Computed values

[r²SCAN+rVV10] bare Al(111) slab, surface Al atom (bonded to 8 Al, and to C of the adsorbate; 0.1 Å above the adsorbate-free surface's top heavy atom; one of 2 alike) beside reacted W(CO)6 (split into C6O5W (on Al) and O (on Al)), coverage 0.91 per nm² (remark: other products may be lower): minimum Al–Al bond length = 2.75 angstrom, Al-Al bond length (max) = 2.95 angstrom, Al–C bond length to the adsorbate = 1.93 angstrom